KYPb (Pnma, No. 62) by r²SCAN => formation energy from the elements -0.42 eV atom⁻¹
platinous iodide (P4₁2₁2, No. 92) by r²SCAN+rVV10 => formation energy from the elements -0.09 eV atom⁻¹ [measured: PtI2 (phase not stated): formation enthalpy = -16.7 kJ/mol (298 K)]
NaAgPO4 (Pccm) by r²SCAN => formation energy from the elements -1.73 eV atom⁻¹
Li4GeO4 (Cmcm) by GGA-PBEsol => formation energy from the elements -2.03 eV atom⁻¹
Mn₄Co₈Sn₃Sb (Pm3̄m, No. 221) by r²SCAN => formation energy from the elements -0.15 eV atom⁻¹
BaHgO₂ (R3̄m, No. 166) by r²SCAN+rVV10 => formation energy from the elements -1.80 eV atom⁻¹
B3AsS2 (R3m) by r²SCAN => formation energy from the elements -0.24 eV atom⁻¹
Cs₃YF₆ (Fm3̄m, No. 225) by HSE => formation energy from the elements -3.41 eV atom⁻¹
Rh₂TaSbO₈ (Cmm2, No. 35) by r²SCAN => formation energy from the elements -1.75 eV atom⁻¹
CH₃I (Pnma, No. 62) by r²SCAN+rVV10 => formation energy from the elements -0.10 eV atom⁻¹
Si₂O(BO₃)₂ (C2, No. 5) by r²SCAN => formation energy from the elements -2.77 eV atom⁻¹
CrS (I4/m) by HSE06+D3 => formation energy from the elements -1.12 eV atom⁻¹ [measured: CrS (phase not stated): formation enthalpy = -37.2 kcal/mol (298 K)]
Ac6NiI10 (P-1) by r²SCAN+rVV10 => formation energy from the elements -1.45 eV atom⁻¹
Mn₂TaVO₆ (Pc, No. 7) by r²SCAN => formation energy from the elements -2.52 eV atom⁻¹
PbAl2O4 (Amm2) by GGA-PBE => formation energy from the elements -2.43 eV atom⁻¹
LiCaAl(OH)₆ (P1, No. 1) by r²SCAN+rVV10 => formation energy from the elements -1.90 eV atom⁻¹
lithium yttrium iodide (R3̄, No. 148) by r²SCAN+rVV10 => formation energy from the elements -1.45 eV atom⁻¹
Pb2Zn3F12 (R-3) by r²SCAN+rVV10 => formation energy from the elements -2.39 eV atom⁻¹
Gd₂MnTiO₆ (P2₁/c, No. 14) by GGA-PBE => formation energy from the elements -2.94 eV atom⁻¹
FeMo₃O₆ (Pc, No. 7) by r²SCAN+U => formation energy from the elements -1.81 eV atom⁻¹
CaCo₂B₂ (I4/mmm, No. 139) by r²SCAN => formation energy from the elements -0.35 eV atom⁻¹
CuCoS4 (P21/c) by GGA-PBE => formation energy from the elements -0.24 eV atom⁻¹
LuPtSi₂ (Immm, No. 71) by GGA-PBE => formation energy from the elements -0.91 eV atom⁻¹
VCrB4 (P6/mmm), no spin by r²SCAN => formation energy from the elements -0.50 eV atom⁻¹